DFT results

CoNiAs [P4/nmm] by DFT-r2SCAN => ε2^inter(3 eV) 11, ε2^inter(5 eV) 6.9